Calculated properties

(101̄0) trigonal Ti₃CN₂ surface in P3̄m1, trigonal, film thickness 7.9 Å by PBE => work function Φ 3.9 eV
rhombohedral ZnMgO₂ in R3̄m, rhombohedral by PBEsol => ΔEf -2.1 eV per atom
trigonal Ga₂TeSe in P3̄m1, trigonal, two-dimensional (2D) nanosheet, N = 2 layers by PBE0@PBE => CBM depth below vacuum 3.7 eV
MAX-phase GaMo₂C, V_Ga⁰, 32-atom cell, chemical potentials of the pure elements by PBE (remark: doubtful: it includes the strain energy of another functional's geometry) => ΔEf 1.8 eV